According to SCAN, Co4Ti3ZrSi4 (space group I4mm) (remark: doubtful: it includes the strain energy of another functional's geometry) has an energy of mixing from ZrCoSi and TiCoSi in the P4/nmm structure of 17.86 meV/atom.